DFT results

formula  method  remark  result
cyclo[CH(SiI)CHCHCHCH] adsorbed on Si-terminated TaSi2(10-12)  rev-vdW-DF2  -  shortest bond from adsorbate I to surface Si 3.09 Å; shortest bond from adsorbate Si to surface Ta 2.60 Å; shortest bond from adsorbate Si to surface Si 2.64 Å; shortest bond from adsorbate C to surface Si 1.93 Å; shortest bond from adsorbate C to surface Ta 2.77 Å; I-Si bond length within the adsorbate 2.61 Å
SiI2* on Si-terminated TiSi2(021) (C49 phase, cell with a < c < b)  rev-vdW-DF2  an adsorbate has partly split; some starts fell apart, so it may be short-lived  shortest bond from adsorbate I to surface Si 2.65 Å; shortest bond from adsorbate I to surface Ti 2.98 Å; shortest bond from adsorbate Si to surface Si 2.34 Å; shortest bond from adsorbate Si to surface Ti 2.50 Å; longest I-Si bond length within the adsorbate 3.00 Å